First-principles data

orthorhombic HfZr2SiO8 (No. 21)
functional: GGA-PBEsol
mean electron effective mass: 0.87 m_e

tetragonal RhNiAl2 (No. 123), -3.6% (001) biaxial strain
functional: PET-OMat-S (machine-learned potential)
volume: 12.6 Å³/atom

SnO, 2D form, +2.25% in-plane uniaxial strain perpendicular to the shortest lattice vector, other dimensions fixed
functional: GGA-PBE
ionization energy: 5.27 eV

ScNbZr2F6 (Amm2), at 3 GPa
functional: r2SCAN+rVV10
theoretical band gap: 0.00 eV